Relaxed structures from a DFT study of Se on Si's site at the Frank partial of interstitial type in Si (Fd-3m)

They can include metastable forms and reference structures, such as a clean host or a free molecule. Learned potentials proposed many of the starting structures, and made any amorphous part.

The defect in the dipole's cell (SeSi623), relaxed in r2SCAN:
624
Lattice="20.0514 -20.3168 -0.0005 20.2121 20.3168 -0.0013 0 0 15.3992" pbc="T T T"
Si 25.357 -12.391 0.021
Si 18.643 -9.757 0.019
Si 14.101 -9.16 0.002
Si 20.891 -9.006 0.04
Si 14.13 -6.768 0.043
Si 25.559 6.778 0.041
Si 18.801 9.022 0.039
Si 25.582 9.17 0.002
Si 21.05 9.77 0.017
Si 14.34 12.403 0.02
Si 25.375 -10.048 0.06
Si 27.66 -9.517 0.104
Si 27.655 -7.135 0.12
Si 20.922 -6.656 0.08
Si 29.92 -6.552 0.131
Si 23.2 -5.969 0.101
Si 16.363 -5.893 0.068
Si 23.244 -3.593 0.141
Si 16.383 -3.514 0.119
Si 11.803 -2.809 0.12
Si 18.659 -2.735 0.13
Si 21.034 2.75 0.129
Si 27.888 2.82 0.118
Si 23.311 3.528 0.118
Si 16.452 3.607 0.141
Si 23.326 5.908 0.066
Si 16.496 5.983 0.1
Si 9.778 6.564 0.133
Si 18.775 6.671 0.079
Si 12.042 7.146 0.12
Si 12.043 9.528 0.104
Si 14.327 10.059 0.059
Si 29.937 -4.155 0.176
Si 25.53 -2.885 0.168
Si 18.71 -0.363 0.193
Si 20.984 0.378 0.193
Si 14.167 2.898 0.169
Si 9.759 4.167 0.177
Si 25.517 -0.464 0.28
Si 14.177 0.476 0.282
Si 11.918 -0.293 0.426
Si 27.776 0.304 0.424
Si 8.304 -1.341 1.472
Si 31.387 1.349 1.47
Si 6.016 -1.138 1.596
Si 33.674 1.148 1.594
Si 19.747 -19.145 1.747
Si 35.847 -1.943 1.736
Si 33.737 -1.114 1.652
Si 5.956 1.124 1.654
Si 3.847 1.955 1.736
Si 37.811 1.98 1.729
Si 22.092 18.348 1.73
Si 19.945 19.159 1.747
Si 17.553 -15.994 1.833
Si 19.748 -15.205 1.85
Si 6.394 -4.772 1.839
Si 8.511 -3.637 1.84
Si 31.176 3.644 1.839
Si 33.292 4.78 1.837
Si 22.137 16.006 1.833
Si 24.118 -16.062 1.866
Si 26.443 -13.251 1.943
Si 13.06 -13.211 1.866
Si 19.749 -12.874 1.888
Si 15.242 -12.231 1.883
Si 21.983 -12.143 1.917
Si 15.257 -9.874 1.925
Si 10.795 -9.573 1.887
Si 17.482 -9.011 1.94
Si 10.859 -7.197 1.887
Si 33.333 -4.729 1.896
Si 35.629 -4.244 1.867
Si 6.362 4.74 1.897
Si 28.828 7.206 1.885
Si 22.198 9.029 1.945
Si 28.883 9.584 1.889
Si 24.427 9.883 1.924
Si 17.71 12.156 1.918
Si 24.439 12.241 1.886
Si 19.945 12.884 1.896
Si 26.623 13.218 1.865
Si 13.255 13.262 1.944
Si 19.942 15.215 1.852
Si 28.745 -10.437 2.03
Si 22.011 -9.809 1.957
Si 24.287 -9.18 1.985
Si 31.002 -7.488 2.041
Si 24.308 -6.817 2.021
Si 17.517 -6.652 1.988
Si 26.589 -6.198 2.048
Si 12.974 -6.025 1.971
Si 19.777 -5.877 2.005
Si 12.97 -3.59 2.036
Si 24.463 2.744 2.05
Si 19.882 3.53 2.05
Si 26.721 3.601 2.034
Si 19.916 5.894 2.007
Si 26.714 6.036 1.969
Si 13.109 6.211 2.048
Si 22.178 6.667 1.987
Si 15.389 6.83 2.022
Si 8.696 7.5 2.042
Si 15.413 9.193 1.986
Si 17.688 9.82 1.961
Si 10.96 10.449 2.031
Si 26.624 -3.792 2.083
Si 19.813 -3.514 2.05
Si 28.902 -3.147 2.135
Si 22.1 -2.786 2.069
Si 15.229 -2.733 2.051
Si 22.123 -0.41 2.125
Si 17.571 0.424 2.126
Si 17.596 2.801 2.069
Si 10.793 3.158 2.137
Si 13.071 3.804 2.084
Si 15.306 -0.338 2.18
Si 24.388 0.35 2.178
Si 28.812 -0.71 2.424
Si 10.88 0.72 2.425
Si 8.83 -0.07 3.334
Si 30.863 0.078 3.332
Si 5.04 -1.929 3.544
Si 34.65 1.939 3.541
Si 32.537 -1.585 3.572
Si 2.885 -1.159 3.645
Si 36.806 1.173 3.643
Si 7.157 1.595 3.573
Si 20.76 -18.342 3.677
Si 36.846 -1.141 3.66
Si 2.847 1.155 3.661
Si 18.932 18.356 3.676
Si 20.829 -15.997 3.77
Si 23.047 -15.264 3.795
Si 16.452 -15.23 3.762
Si 23.08 -12.951 3.834
Si 16.409 -12.908 3.802
Si 18.625 -12.106 3.811
Si 11.933 -10.242 3.813
Si 18.654 -9.77 3.84
Si 14.09 -9.156 3.843
Si 9.713 -6.542 3.803
Si 5.19 -4.219 3.755
Si 9.736 -4.152 3.788
Si 32.25 -3.871 3.817
Si 7.446 3.881 3.818
Si 29.952 4.159 3.787
Si 34.495 4.229 3.753
Si 29.973 6.547 3.801
Si 32.096 7.715 3.79
Si 27.741 10.243 3.816
Si 21.057 12.111 3.825
Si 27.793 12.607 3.795
Si 23.271 12.916 3.807
Si 16.619 12.96 3.84
Si 23.233 15.239 3.764
Si 16.648 15.274 3.795
Si 18.865 16.013 3.772
Si 25.36 -12.392 3.869
Si 25.383 -10.049 3.902
Si 20.895 -9.003 3.881
Si 14.129 -6.766 3.894
Si 20.922 -6.653 3.925
Si 23.201 -5.968 3.949
Si 16.361 -5.898 3.914
Si 23.327 5.908 3.916
Si 18.775 6.671 3.929
Si 25.56 6.779 3.891
Si 18.802 9.022 3.889
Si 25.584 9.172 3.852
Si 21.051 9.77 3.867
Si 14.324 10.059 3.908
Si 14.339 12.402 3.87
Si 27.665 -9.517 3.951
Si 27.656 -7.135 3.968
Si 29.92 -6.552 3.981
Si 29.937 -4.155 4.025
Si 23.243 -3.593 3.99
Si 16.387 -3.511 3.971
Si 25.529 -2.886 4.018
Si 11.802 -2.808 3.97
Si 18.661 -2.733 3.978
Si 18.711 -0.363 4.044
Si 20.985 0.379 4.043
Si 21.035 2.751 3.978
Si 27.887 2.817 3.969
Si 14.166 2.898 4.019
Si 23.311 3.528 3.968
Si 16.452 3.607 3.991
Si 9.758 4.167 4.027
Si 16.496 5.983 3.95
Si 9.778 6.564 3.982
Si 12.042 7.147 3.97
Si 12.04 9.529 3.953
Si 25.516 -0.466 4.13
Si 14.177 0.477 4.131
Si 11.917 -0.292 4.275
Si 27.775 0.302 4.274
Si 8.304 -1.34 5.322
Si 31.386 1.347 5.32
Si 6.016 -1.137 5.446
Si 33.674 1.148 5.444
Si 33.737 -1.114 5.502
Si 5.957 1.125 5.504
Si 19.747 -19.144 5.598
Si 17.387 -8.975 5.644
Si 35.847 -1.943 5.586
Si 3.847 1.955 5.586
Si 37.812 1.983 5.579
Si 22.092 18.349 5.579
Si 19.945 19.16 5.597
Si 24.119 -16.062 5.717
Si 17.551 -15.991 5.682
Si 19.747 -15.204 5.704
Si 13.048 -13.216 5.713
Si 19.758 -12.866 5.72
Si 15.228 -12.239 5.725
Si 10.796 -9.573 5.74
Si 10.86 -7.198 5.738
Si 6.394 -4.772 5.689
Si 33.333 -4.73 5.746
Si 35.628 -4.244 5.717
Si 8.511 -3.636 5.69
Si 31.173 3.642 5.69
Si 6.363 4.74 5.747
Si 33.288 4.776 5.686
Si 28.826 7.205 5.735
Si 28.886 9.58 5.738
Si 24.44 12.241 5.735
Si 19.945 12.884 5.746
Si 26.624 13.218 5.715
Si 19.942 15.215 5.702
Si 22.137 16.006 5.683
Si 26.444 -13.252 5.793
Si 21.995 -12.15 5.767
Si 15.213 -9.884 5.775
Si 22.031 -9.818 5.78
Si 24.302 -9.177 5.832
Si 17.515 -6.636 5.848
Si 12.971 -6.02 5.818
Si 26.713 6.034 5.82
Si 22.178 6.667 5.837
Si 22.199 9.029 5.795
Si 15.412 9.193 5.835
Si 17.688 9.82 5.81
Si 24.428 9.883 5.774
Si 17.71 12.156 5.768
Si 13.254 13.262 5.794
Si 28.743 -10.438 5.881
Si 31.002 -7.488 5.891
Si 24.308 -6.816 5.869
Si 26.59 -6.199 5.897
Si 19.779 -5.877 5.853
Si 26.624 -3.791 5.933
Si 12.972 -3.587 5.886
Si 19.812 -3.512 5.901
Si 22.1 -2.787 5.918
Si 15.229 -2.729 5.901
Si 24.463 2.743 5.899
Si 17.596 2.802 5.918
Si 19.883 3.531 5.899
Si 26.719 3.6 5.884
Si 13.071 3.804 5.934
Si 19.917 5.894 5.857
Si 13.108 6.211 5.898
Si 15.389 6.83 5.872
Si 8.696 7.5 5.892
Si 10.957 10.449 5.882
Si 28.903 -3.147 5.985
Si 22.123 -0.411 5.976
Si 15.307 -0.335 6.028
Si 24.387 0.348 6.028
Si 17.572 0.426 5.976
Si 10.793 3.158 5.987
Si 28.812 -0.71 6.274
Si 10.88 0.72 6.275
Si 8.83 -0.069 7.184
Si 30.862 0.076 7.183
Si 5.04 -1.928 7.393
Si 32.537 -1.586 7.422
Si 7.157 1.596 7.423
Si 34.65 1.942 7.391
Si 20.76 -18.34 7.527
Si 2.885 -1.159 7.495
Si 36.846 -1.141 7.51
Si 2.847 1.155 7.511
Si 36.805 1.174 7.493
Si 18.932 18.356 7.526
Si 20.83 -15.996 7.622
Si 23.049 -15.265 7.645
Si 16.456 -15.229 7.614
Si 5.19 -4.218 7.604
Si 9.736 -4.153 7.637
Si 29.949 4.161 7.636
Si 34.493 4.231 7.603
Si 29.973 6.547 7.65
Si 32.1 7.719 7.644
Si 27.795 12.606 7.644
Si 23.233 15.239 7.614
Si 16.648 15.274 7.645
Si 18.864 16.013 7.622
Si 23.084 -12.951 7.691
Si 16.376 -12.901 7.656
Si 25.363 -12.392 7.72
Si 18.619 -12.221 7.668
Si 11.937 -10.235 7.666
Se 18.633 -9.748 7.717
Si 14.077 -9.149 7.701
Si 21.093 -8.954 7.744
Si 14.121 -6.761 7.743
Si 9.711 -6.542 7.652
Si 32.249 -3.872 7.667
Si 7.446 3.881 7.669
Si 25.56 6.778 7.741
Si 18.801 9.022 7.738
Si 25.585 9.17 7.702
Si 21.051 9.77 7.717
Si 27.743 10.241 7.665
Si 21.057 12.111 7.674
Si 14.339 12.402 7.719
Si 23.271 12.917 7.656
Si 16.619 12.96 7.69
Si 25.376 -10.049 7.759
Si 27.661 -9.517 7.803
Si 27.655 -7.135 7.819
Si 20.919 -6.628 7.78
Si 29.919 -6.552 7.831
Si 23.21 -5.969 7.801
Si 16.352 -5.886 7.768
Si 23.245 -3.589 7.841
Si 16.383 -3.508 7.819
Si 11.803 -2.806 7.82
Si 18.66 -2.734 7.829
Si 21.035 2.75 7.828
Si 27.887 2.817 7.818
Si 23.311 3.528 7.817
Si 16.452 3.608 7.84
Si 23.327 5.907 7.766
Si 16.496 5.983 7.8
Si 9.778 6.564 7.832
Si 18.775 6.671 7.778
Si 12.042 7.146 7.82
Si 12.04 9.529 7.803
Si 14.324 10.059 7.758
Si 29.937 -4.156 7.875
Si 25.532 -2.885 7.868
Si 18.711 -0.361 7.893
Si 20.984 0.379 7.893
Si 14.166 2.899 7.868
Si 9.759 4.167 7.877
Si 25.516 -0.466 7.98
Si 14.178 0.478 7.981
Si 11.919 -0.292 8.125
Si 27.775 0.303 8.123
Si 8.304 -1.34 9.171
Si 31.387 1.348 9.169
Si 6.016 -1.137 9.296
Si 33.674 1.148 9.294
Si 19.747 -19.144 9.446
Si 35.847 -1.944 9.435
Si 33.737 -1.113 9.351
Si 5.957 1.125 9.354
Si 3.847 1.955 9.437
Si 37.811 1.984 9.428
Si 22.091 18.349 9.429
Si 19.944 19.16 9.446
Si 17.55 -15.989 9.536
Si 19.745 -15.198 9.546
Si 6.394 -4.771 9.538
Si 8.511 -3.636 9.538
Si 31.174 3.642 9.536
Si 33.289 4.777 9.539
Si 22.137 16.007 9.533
Si 24.119 -16.061 9.569
Si 26.444 -13.251 9.646
Si 13.05 -13.215 9.568
Si 19.756 -12.859 9.616
Si 15.23 -12.237 9.595
Si 21.995 -12.148 9.619
Si 15.215 -9.883 9.621
Si 10.796 -9.574 9.591
Si 10.861 -7.199 9.585
Si 33.333 -4.73 9.595
Si 35.629 -4.244 9.566
Si 6.363 4.74 9.597
Si 28.826 7.204 9.585
Si 22.199 9.029 9.645
Si 28.886 9.58 9.59
Si 24.428 9.883 9.622
Si 17.71 12.156 9.618
Si 24.439 12.241 9.585
Si 19.945 12.884 9.595
Si 26.623 13.218 9.564
Si 13.254 13.261 9.644
Si 19.941 15.215 9.551
Si 28.743 -10.438 9.732
Si 22.036 -9.818 9.696
Si 24.306 -9.177 9.694
Si 31.002 -7.488 9.741
Si 24.309 -6.816 9.726
Si 17.512 -6.626 9.684
Si 26.59 -6.198 9.749
Si 12.971 -6.02 9.673
Si 19.779 -5.874 9.714
Si 12.972 -3.587 9.734
Si 24.463 2.743 9.749
Si 19.883 3.531 9.749
Si 26.72 3.6 9.733
Si 19.916 5.894 9.707
Si 26.714 6.034 9.668
Si 13.109 6.211 9.748
Si 22.178 6.667 9.687
Si 15.389 6.83 9.722
Si 8.696 7.5 9.742
Si 15.412 9.193 9.685
Si 17.688 9.82 9.66
Si 10.957 10.449 9.731
Si 17.384 -8.965 9.809
Si 26.624 -3.791 9.784
Si 19.813 -3.509 9.751
Si 28.903 -3.147 9.835
Si 22.101 -2.786 9.77
Si 15.228 -2.728 9.752
Si 22.123 -0.41 9.825
Si 17.572 0.427 9.825
Si 17.596 2.802 9.768
Si 10.793 3.158 9.837
Si 13.071 3.804 9.784
Si 15.308 -0.334 9.879
Si 24.387 0.348 9.877
Si 28.812 -0.71 10.123
Si 10.88 0.72 10.125
Si 8.83 -0.07 11.033
Si 30.863 0.078 11.032
Si 5.04 -1.929 11.243
Si 34.65 1.94 11.241
Si 32.537 -1.585 11.271
Si 2.885 -1.159 11.345
Si 36.806 1.174 11.343
Si 7.157 1.596 11.274
Si 20.759 -18.338 11.374
Si 36.846 -1.141 11.359
Si 2.846 1.156 11.361
Si 18.932 18.356 11.376
Si 20.828 -15.993 11.471
Si 23.047 -15.263 11.496
Si 16.452 -15.229 11.467
Si 16.41 -12.907 11.511
Si 23.08 -12.95 11.546
Si 18.624 -12.103 11.536
Si 11.936 -10.243 11.518
Si 9.712 -6.542 11.5
Si 5.19 -4.219 11.454
Si 9.736 -4.152 11.486
Si 32.25 -3.871 11.517
Si 7.446 3.881 11.519
Si 29.952 4.159 11.486
Si 34.495 4.229 11.453
Si 29.974 6.546 11.499
Si 32.096 7.715 11.498
Si 27.74 10.243 11.513
Si 21.057 12.111 11.524
Si 27.793 12.607 11.493
Si 23.271 12.916 11.506
Si 16.619 12.96 11.54
Si 23.233 15.239 11.463
Si 16.648 15.274 11.494
Si 18.865 16.013 11.472
Si 25.361 -12.391 11.571
Si 25.386 -10.049 11.618
Si 18.654 -9.768 11.598
Si 14.092 -9.156 11.559
Si 20.897 -9.002 11.599
Si 14.13 -6.765 11.59
Si 20.922 -6.652 11.634
Si 16.358 -5.891 11.623
Si 23.327 5.908 11.616
Si 16.496 5.983 11.65
Si 18.775 6.671 11.628
Si 25.56 6.779 11.59
Si 18.801 9.022 11.588
Si 25.584 9.172 11.55
Si 21.05 9.77 11.566
Si 14.324 10.059 11.608
Si 14.339 12.402 11.569
Si 27.668 -9.517 11.657
Si 27.657 -7.135 11.67
Si 29.921 -6.552 11.681
Si 23.202 -5.967 11.653
Si 29.937 -4.155 11.726
Si 23.243 -3.592 11.691
Si 16.386 -3.506 11.67
Si 25.529 -2.886 11.718
Si 11.801 -2.808 11.669
Si 18.661 -2.731 11.681
Si 18.712 -0.361 11.742
Si 20.985 0.38 11.742
Si 21.035 2.751 11.678
Si 27.887 2.817 11.668
Si 14.166 2.898 11.718
Si 23.311 3.529 11.667
Si 16.452 3.607 11.69
Si 9.759 4.167 11.727
Si 9.778 6.564 11.683
Si 12.042 7.147 11.67
Si 12.04 9.529 11.653
Si 25.516 -0.465 11.83
Si 14.176 0.478 11.831
Si 11.917 -0.292 11.975
Si 27.775 0.303 11.973
Si 8.304 -1.34 13.021
Si 31.387 1.349 13.019
Si 6.016 -1.137 13.146
Si 33.674 1.148 13.144
Si 33.737 -1.114 13.201
Si 5.956 1.124 13.203
Si 19.747 -19.144 13.296
Si 35.847 -1.943 13.284
Si 3.846 1.955 13.286
Si 37.811 1.981 13.279
Si 22.092 18.349 13.279
Si 19.945 19.16 13.295
Si 24.118 -16.061 13.418
Si 17.552 -15.994 13.384
Si 19.748 -15.203 13.402
Si 13.061 -13.211 13.416
Si 15.242 -12.23 13.439
Si 10.797 -9.572 13.443
Si 10.858 -7.196 13.436
Si 6.394 -4.772 13.388
Si 33.333 -4.729 13.445
Si 35.629 -4.244 13.416
Si 8.511 -3.637 13.388
Si 31.176 3.644 13.388
Si 6.363 4.74 13.447
Si 33.291 4.78 13.388
Si 28.829 7.207 13.433
Si 28.885 9.586 13.437
Si 24.439 12.241 13.435
Si 19.945 12.884 13.445
Si 26.623 13.218 13.414
Si 19.942 15.215 13.401
Si 22.137 16.006 13.382
Si 26.443 -13.251 13.495
Si 19.749 -12.873 13.451
Si 21.983 -12.143 13.469
Si 15.258 -9.873 13.473
Si 22.011 -9.808 13.517
Si 24.287 -9.179 13.538
Si 17.482 -9.01 13.505
Si 17.516 -6.65 13.538
Si 12.974 -6.025 13.52
Si 26.714 6.037 13.519
Si 22.178 6.667 13.536
Si 22.198 9.029 13.495
Si 15.413 9.193 13.535
Si 17.688 9.82 13.51
Si 24.428 9.883 13.473
Si 17.71 12.156 13.467
Si 13.255 13.262 13.494
Si 28.746 -10.437 13.584
Si 31.003 -7.488 13.591
Si 24.308 -6.817 13.573
Si 26.589 -6.198 13.598
Si 19.777 -5.876 13.561
Si 26.624 -3.791 13.633
Si 12.97 -3.59 13.584
Si 19.813 -3.513 13.601
Si 22.1 -2.785 13.619
Si 15.227 -2.73 13.603
Si 24.464 2.745 13.599
Si 17.595 2.801 13.618
Si 19.882 3.53 13.599
Si 26.721 3.602 13.583
Si 13.071 3.804 13.634
Si 19.916 5.894 13.556
Si 13.109 6.211 13.598
Si 15.389 6.83 13.571
Si 8.696 7.5 13.592
Si 10.96 10.449 13.583
Si 28.902 -3.147 13.685
Si 22.124 -0.409 13.675
Si 15.305 -0.336 13.728
Si 17.57 0.425 13.675
Si 24.388 0.35 13.728
Si 10.793 3.158 13.687
Si 28.812 -0.709 13.973
Si 10.88 0.72 13.975
Si 8.829 -0.07 14.883
Si 30.863 0.078 14.882
Si 5.04 -1.93 15.093
Si 32.537 -1.586 15.121
Si 7.156 1.595 15.123
Si 34.651 1.94 15.091
Si 20.761 -18.343 15.226
Si 2.886 -1.16 15.194
Si 36.846 -1.142 15.209
Si 2.847 1.153 15.21
Si 36.805 1.172 15.192
Si 18.933 18.357 15.225
Si 20.829 -16.001 15.321
Si 23.046 -15.262 15.345
Si 16.454 -15.227 15.314
Si 5.19 -4.22 15.304
Si 9.735 -4.152 15.337
Si 29.953 4.162 15.336
Si 34.498 4.229 15.303
Si 29.975 6.551 15.349
Si 32.105 7.72 15.343
Si 27.793 12.607 15.344
Si 23.233 15.239 15.313
Si 16.648 15.275 15.344
Si 18.865 16.013 15.321
Si 16.415 -12.905 15.356
Si 23.078 -12.949 15.39
Si 18.628 -12.097 15.373
Si 11.945 -10.233 15.366
Si 9.71 -6.542 15.352
Si 32.249 -3.871 15.367
Si 7.446 3.881 15.368
Si 27.74 10.242 15.364
Si 21.057 12.111 15.374
Si 23.271 12.916 15.356
Si 16.619 12.961 15.39
